{"formula": "Ti2Mo3 (11-20) surface", "sg": "R-3m, No. 166", "case": "6.6-Å-thick slab", "xc": "DFT (LDA)", "work function Φ [eV]": 5.01}
{"formula": "Ta4Al2CN", "sg": "P-3m1, No. 164", "xc": "DFT-PBEsol", "mean atomic volume [Å3/atom]": 13.8}
{"formula": "ScSe2", "case": "zirconium at the scandium position in a sheet, substituted fraction x = 1/12", "xc": "DFT-HSE06", "electron affinity [eV]": 4.71}
{"formula": "Zr2Al2Si2C5", "sg": "R-3m, No. 166", "case": "neutral silicon on the zirconium site, 33-atom supercell, elemental reference states", "xc": "DFT (LDA)", "remark": "doubtful: it includes the strain energy of another functional's geometry", "energy of formation [eV]": 4.03}
{"formula": "Na5BrI4 (001) surface", "sg": "I4/mmm, No. 139", "case": "15.8-Å-thick slab", "xc": "optPBE-vdW", "remark": "doubtful: it includes the strain energy of another functional's geometry", "surface energy γ [J m⁻²]": 0.20}
{"formula": "PtB", "sg": "P-3m1", "case": "(11-20) surface, 4.6 Å film", "xc": "DFT-r2SCAN", "density of states N(E) averaged over approximately EF ± 0.2 eV [states/eV per atom]": 0.283}
{"formula": "Zr6NiGa2", "sg": "P-62m, No. 189", "case": "neutral vacancy on the zirconium sublattice (14-fold site), supercell of 27 atoms", "xc": "DFT-r2SCAN", "maximum change in position of a host atom [Å]": 0.164}
{"formula": "Ta2CrWN2", "sg": "P4mm, No. 99", "xc": "HISS", "calculated band-gap energy [eV]": 0.00}